Q: What does rev-vdW-DF2 give for COOH(ad) on a Ru(0001) slab preloaded with 1.9 C5H4Et groups per nm² (A = 1.59 nm²)?
A: The nearest surface Ru distance from adsorbate O is 2.19 Å, the nearest surface Ru distance from adsorbate C is 2.02 Å, the r_max(O–C), adsorbate-internal bonds is 1.36 Å and the r(O–H) within the adsorbate is 0.98 Å.